{"formula": "CsTb7Ni4Cu12Si14As2", "sg": "P4/mmm, No. 123", "xc": "r²SCAN", "remark": "4f moments left out", "magnetization M [μ_B/atom]": 0.00}
{"formula": "ScZrP2", "sg": "P4/nmm, No. 129", "case": "slab: large", "xc": "RPBE", "H adsorption energy (RPBE) [eV]": 0.50, "CO adsorption energy using the revised PBE functional of Hammer, Hansen and Nørskov [eV]": -0.56, "RPBE adsorption energy of H relative to that of CO [eV]": 1.05}